Computed values

| Compound | Space group | System | Theory | Ionization potential [eV] |
|---|---|---|---|---|
| K2Cu3SnO6 | P-3m1 | (0001) surface | r²SCAN+U+rVV10 | 1.42 |
| lanthanum scandium selenide (LaSc3Se6) | P21/m, monoclinic | (30-1) facet | r²SCAN | 5.95 |
| ZnH(OH) | Pnma | (100) surface | r²SCAN | 7.11 |
| Al2CS(210) surface | Pna21, orthorhombic | - | r²SCAN | 4.57 |
| ordered Mg0.5Zn0.5O(11-20) surface | P3m1, trigonal | - | r²SCAN | 5.83 |
| magnesium manganese nitride (Mg2MnN2) | C2/m, monoclinic | (010) facet | r²SCAN+rVV10 | 3.99 |
| barium hafnium telluride (Ba2HfTe4) | Pbam, orthorhombic | (201) facet | r²SCAN+rVV10 | 4.35 |
| Sr2Ca7(O2)(OH)16 | C2/m | (001) surface | r²SCAN | 3.98 |